Calculated properties

K2Zr(C2O4)3·2H2O (space group C2/c) / r2SCAN+rVV10 / C 2p orbital occupancy per atom 1.9 / C 2p-band center vs. VBM (occupied states) -6.42 eV / O 2p orbital occupancy per atom 4.7 / O 2p-band center vs. VBM (occupied states) -3.29 eV
YCo₆Zn₆ (space group Immm) / DFT (r2SCAN) / Y 4d orbital occupancy per atom 2.7 / DOS-weighted average of E − EF over occupied Y 4d states -2.76 eV / Co 3d orbital occupancy per atom 7.9 / DOS-weighted average of E − EF over occupied Co 3d states -2.48 eV / Zn 3d orbital occupancy per atom 10 / DOS-weighted average of E − EF over occupied Zn 3d states -7.53 eV
YFeGa5 (space group P4/mmm) / DFT (r2SCAN) / Ga 4p orbital occupancy per atom 2.0 / DOS-weighted average of E − EF over occupied Ga 4p states -3.54 eV
Ca₃AgAl₈ (space group R3m) / DFT (r2SCAN) / Ag 4d orbital occupancy per atom 9.8 / DOS-weighted average of E − EF over occupied Ag 4d states -5.12 eV / Al 3p orbital occupancy per atom 2.5 / DOS-weighted average of E − EF over occupied Al 3p states -3.12 eV